Simulation summary

LDA run on zinc-blende beryllium sulfide [F-43m, No. 216], uniaxially strained by +0.5% along [110] finished: strain energy Es = 0.190 meV per atom, applied uniaxial stress (σ > 0 for tension) = 0.877 GPa
BKS (force field) run on α-quartz silica [P3121, No. 152], biaxial ε∥ = +2.4%, (0001) plane finished: strain energy Es = 4.139 meV per atom, average in-plane stress (tensile positive) = 2.093 GPa
RPBE run on ordered Mg0.5Cd0.5S [P3m1, No. 156], uniaxially strained by +1.5% along [0001] finished: strain energy Es = 1.037 meV per atom, applied uniaxial stress (σ > 0 for tension) = 0.883 GPa
PET-MAD-S 1.6+D3(BJ) (machine-learned potential) run on rock-salt calcium oxide, uniaxially strained by -1.6% along [111] finished: strain energy Es = 2.055 meV per atom, applied uniaxial stress (σ > 0 for tension) = -2.932 GPa
r2SCAN+D3(BJ) run on silicon carbide [Cmmm, No. 65], strained +4.5% in shear between [010] and [100] finished: strain energy Es = 1.316 meV per atom, shear component of the stress tensor = 0.696 GPa
r²SCAN run on SrAlSiH [P3m1, No. 156], biaxial ε∥ = -1.5%, (0001) plane finished: strain energy Es = 5.008 meV per atom, average in-plane stress (tensile positive) = -2.807 GPa
MACE-MPA-0 (machine-learned potential) run on zinc-blende AlAs [F-43m], -1.5% biaxial strain in the (001) plane finished: strain energy Es = 3.271 meV per atom, average in-plane stress (tensile positive) = -1.495 GPa
rigid-ion Morse (force field) run on rutile SnO2 [P42/mnm], +1% uniaxial strain along [001], other dimensions held finished: strain energy Es = 1.548 meV per atom, applied uniaxial stress (σ > 0 for tension) = 4.103 GPa
LAK run on CuAu-type In0.5Ga0.5P, biaxial ε∥ = -1.5%, (001) plane finished: strain energy Es = 4.006 meV per atom, average in-plane stress (tensile positive) = -1.940 GPa
GFN1-xTB (tight binding) run on ordered Ge0.25Si0.75 [P3m1, No. 156], biaxial ε∥ = -3%, (0001) plane finished: strain energy Es = 24.11 meV per atom, average in-plane stress (tensile positive) = -5.927 GPa
PBEsol run on rubidium azide [P4/mmm, No. 123], biaxial ε∥ = +1.5%, (100) plane finished: strain energy Es = 1.283 meV per atom, average in-plane stress (tensile positive) = 0.831 GPa
PBE run on rock-salt sodium fluoride, uniaxially strained by -1% along [111] finished: strain energy Es = 0.269 meV per atom, applied uniaxial stress (σ > 0 for tension) = -0.661 GPa
PBEsol run on LiNbO2 [P63/mmc], +1.5% biaxial strain in the (0001) plane finished: strain energy Es = 6.592 meV per atom, average in-plane stress (tensile positive) = 7.807 GPa
rVV10 run on perovskite potassium tantalate, uniaxially strained by -1.5% along [001] finished: strain energy Es = 3.913 meV per atom, applied uniaxial stress (σ > 0 for tension) = -6.382 GPa
PBE run on MgGeN2 [R-3m], +1.6% uniaxial strain along [0001] finished: strain energy Es = 3.041 meV per atom, applied uniaxial stress (σ > 0 for tension) = 6.357 GPa
PET-MAD-S 1.6 (machine-learned potential) run on tetragonal magnesium fluoride, uniaxially strained by +2% along [001] finished: strain energy Es = 2.183 meV per atom, applied uniaxial stress (σ > 0 for tension) = 3.243 GPa
r²SCAN run on ordered Sc0.5In0.5N [P4/mmm, No. 123], strained +1.2% in shear between [001] and [110] finished: strain energy Es = 0.813 meV per atom, shear component of the stress tensor = 1.688 GPa
GFN1-xTB (tight binding) run on zinc-blende AlP [F-43m], +0.8% uniaxial strain along [001] finished: strain energy Es = 0.300 meV per atom, applied uniaxial stress (σ > 0 for tension) = 0.540 GPa
r²SCAN run on ordered Si0.5Ge0.5 [Pmma, No. 51], biaxial ε∥ = -1%, (001) plane finished: strain energy Es = 2.358 meV per atom, average in-plane stress (tensile positive) = -1.689 GPa
GFN1-xTB (tight binding) run on fcc platinum, strained +1.2% in shear between [110] and [001] finished: strain energy Es = -0.265 meV per atom, shear component of the stress tensor = -0.293 GPa
PBEsol+D3 run on zinc germanium nitride [R-3m, No. 166], biaxial ε∥ = -1.2%, (0001) plane finished: strain energy Es = 5.246 meV per atom, average in-plane stress (tensile positive) = -7.075 GPa
Stillinger-Weber (force field) run on zinc-blende CdTe [F-43m], +1.6% uniaxial strain along [110] finished: strain energy Es = 1.089 meV per atom, applied uniaxial stress (σ > 0 for tension) = 0.627 GPa
PBE run on zinc-blende gallium arsenide [F-43m, No. 216], biaxial ε∥ = +3%, (111) plane finished: strain energy Es = 16.59 meV per atom, average in-plane stress (tensile positive) = 3.694 GPa
PET-OMAD-S (machine-learned potential) run on ordered Mg0.5Zn0.5Te [P-4m2, No. 115], biaxial ε∥ = -0.5%, (001) plane finished: strain energy Es = 0.223 meV per atom, average in-plane stress (tensile positive) = -0.236 GPa
PET-OMAD-S (machine-learned potential) run on AlBN2 [R3m], +1% uniaxial strain along [0001], other dimensions held finished: strain energy Es = 1.600 meV per atom, applied uniaxial stress (σ > 0 for tension) = 6.293 GPa
PBE run on ordered Si0.5Sn0.5 [P-6m2, No. 187], biaxial ε∥ = +2.25%, (0001) plane finished: strain energy Es = 10.77 meV per atom, average in-plane stress (tensile positive) = 2.679 GPa
PBE run on lithium oxide [Fm-3m, No. 225], strained +2.25% in shear between [001] and [110] finished: strain energy Es = 0.725 meV per atom, shear component of the stress tensor = 1.268 GPa
PET-MAD-S 1.6 (machine-learned potential) run on beryllium telluride [F-43m, No. 216], biaxial ε∥ = +1.2%, (110) plane finished: strain energy Es = 2.565 meV per atom, average in-plane stress (tensile positive) = 1.480 GPa
Stillinger-Weber (force field) run on cubic zinc selenide, uniaxially strained by -2% along [111] finished: strain energy Es = 2.185 meV per atom, applied uniaxial stress (σ > 0 for tension) = -1.521 GPa
vdW-DF-cx run on HfPtSi [F-43m, No. 216], biaxial ε∥ = -1.5%, (111) plane finished: strain energy Es = 8.271 meV per atom, average in-plane stress (tensile positive) = -4.756 GPa
MACE-MPA-0 (machine-learned potential) run on C54 titanium disilicide [Fddd, No. 70], uniaxially strained by -1.5% along [010] finished: strain energy Es = 2.361 meV per atom, applied uniaxial stress (σ > 0 for tension) = -3.617 GPa
MACE-MPA-0+D3(BJ) (machine-learned potential) run on 2H-SnS2 [P-3m1], +1.6% biaxial strain in the (0001) plane, other dimensions held finished: strain energy Es = 6.420 meV per atom, average in-plane stress (tensile positive) = 2.761 GPa